Simulation summary

Cd2SnTe3 (space group #160) / DFT-r2SCAN / bulk elastic modulus 37 GPa